| Crystal | Symmetry | lab value | Method | Remark | Energy of formation [eV/atom] |
|---|---|---|---|---|---|
| monoclinic Zn₂Mg₃S₃Se₂ | Cm, No. 8 | - | HSE | - | -1.3 |
| hexagonal Ag₅Pt | P6̄m2, No. 187 | - | r²SCAN | - | 0.0 |
| CGe2Pb2Si3 | C2 | - | TPSS | doubtful: it includes the strain energy of another functional's geometry | 0.4 |
| orthorhombic AgCuV₃ | Cmcm, No. 63 | - | HSE | - | 0.2 |
| monoclinic Cd₃PbSe₂Te₂ | Cm, No. 8 | - | GGA-PBEsol | - | -0.4 |
| chalcopyrite GaCuSe₂ | - | formation enthalpy -316.6 kJ/mol | PBEsol+D3(BJ) | - | -0.4 |
| trigonal Al₂In₄PSb₅ | P3m1, No. 156 | - | LDA | - | -0.1 |
| rhombohedral TiSiCSn | R3m, No. 160 | - | PET-OMat-S (machine-learned potential) | - | 0.5 |
| tetragonal Pb₂SeTe | I4̄2d, No. 122 | - | r²SCAN | - | -0.4 |
| monoclinic Al₂BNP₂ | Cm, No. 8 | - | rev-vdW-DF2 | doubtful: it includes the strain energy of another functional's geometry | -0.6 |
| orthorhombic SnSi₉ | Imm2, No. 44 | - | HSE | - | 0.1 |
| monoclinic ZrLi₂KCsSe₄ | P2, No. 3 | - | r²SCAN+D3(BJ)-ATM | doubtful: it includes the strain energy of another functional's geometry | -1.5 |
| CrPbS2 | R-3m | - | MACE-MPA-0 (machine-learned potential) | - | -0.5 |
| Ti2N2Se | P-3m1 | - | vdW-DF2 | - | -1.5 |
| SnGeSb2S5 | R3m | - | MS-PBEl | doubtful: it includes the strain energy of another functional's geometry | -0.1 |
| CdSn4Se5 | I4/m | - | SevenNet-l3i5 (machine-learned potential) | doubtful: the cell's symmetry or starting geometry may have kept it from a lower structure | -0.4 |